Simulation summary

Crystal, Symmetry, Case, Method, Result
trigonal RuPt, P-3m1, on the lattice of RuNi, r2SCAN, density of states within about 0.2 eV of the Fermi energy 1.031 states/eV per atom; mean Fermi velocity ⟨vF⟩ 4.290 10⁵ m/s; direction-averaged ωp 7.729 eV; ωp (basal plane) 7.948 eV; Drude plasma frequency for light polarized along c 7.271 eV; directionally averaged resistivity–mean free path product 4.785 10⁻¹⁶ Ω m²
tetragonal BaHgAsH, P4/nmm, -, PET-MAD-S 1.6 (machine-learned potential), minimum optical phonon frequency ω_min at the Γ point (imaginary modes negative) 39.76 cm⁻¹